Calculated properties

* wurtzite AlN (P63mc), Ge on Al's site next to interstitial N, charge -1, spin 1/2, about Cs symmetry, nucleus: N with 3 Al at 1.87 to 1.89 Å and 1 Ge at 1.96 Å, 1.96 Å from the atom with the most spin, mean of 2 alike: r²SCAN on HSE06 geometries (remark: this charge is never the stable one) CQ(¹⁴N) 1.38 MHz, net unpaired spin inside the atomic Voronoi polyhedron 0.130 electrons